crystal & symmetry & method & ⁷Li NQR frequency [MHz] & ⁷Li quadrupolar coupling constant [MHz] \\
\hline
Cs2LiGaF6 & P-3m1 & DFT-r2SCAN & 0.054 & 0.108 \\
LiCaN & P4$_2$/mmc & DFT-r2SCAN & 0.378 & 0.754 \\
KLiS & P4/nmm & DFT-r2SCAN & 0.035 & 0.071 \\